{"formula": "Fe-Rh-Pt compound FeRh6Pt5", "sg": "No. 71", "xc": "r2SCAN", "net magnetic moment μ [μ_B/atom]": 0.00}
{"formula": "Y-Zn-Ga compound Y3ZnGa", "sg": "No. 63", "xc": "r2SCAN", "net magnetic moment μ [μ_B/atom]": 0.00}